{"compound": "AcSnSbO₆", "space_group": "P3̄1c", "method": "r²SCAN", "in-plane (ab) electron effective mass [mₑ]": 0.37, "effective electron mass in the c direction [mₑ]": 0.44}